Calculated properties

* BN (space group F-43m), vanadium (V, which isn't a vacancy) on B's site, charge +1, spin 1/2, about D2d symmetry, nucleus: N with 3 B at 1.55 to 1.57 Å and 1 V at 1.79 Å, 1.79 Å from the atom with the most spin, mean of 4 alike: DD-PBE0 on HSE06 geometries ¹⁴N Fermi contact hyperfine constant -4.17 MHz, ¹⁴N anisotropic hyperfine constant b (A∥ = a + 2b) 1.02 MHz, ¹⁴N NQCC -1.28 MHz, N↑ − N↓ in the atom's Voronoi cell 0.000 electrons
* 2H-AlN, vacancy-B pair (V_Al–B_Al), charge -1, spin 1, about C1 symmetry, nucleus: N with 1 B at 1.59 Å and 2 Al at 1.94 to 1.95 Å, with the most spin: PBEsol on HSE06 geometries ¹⁴N Fermi contact hyperfine constant 10.3 MHz, ¹⁴N anisotropic hyperfine constant b (A∥ = a + 2b) 16.0 MHz, ¹⁴N NQCC 3.62 MHz, N↑ − N↓ in the atom's Voronoi cell 0.687 electrons
* wurtzite GaN (space group P63mc, No. 186), Zn-Zn pair (Zn_Ga–Zn_Ga), charge 0, spin 1, about Cs symmetry, nucleus: N with 3 Ga at 1.92 to 1.94 Å and 1 Zn at 2.02 Å, 3.21 Å from the atom with the most spin, mean of 2 alike: hybrid DFT (HSE06) (remark: probably depends on the cell's size) ¹⁴N Fermi contact hyperfine constant 4.79 MHz, ¹⁴N anisotropic hyperfine constant b (A∥ = a + 2b) 2.90 MHz, N↑ − N↓ in the atom's Voronoi cell 0.142 electrons, l = 0 projected spin population in the atom's PAW sphere 0.005 electrons, local p-channel spin population (PAW-sphere projection) 0.103 electrons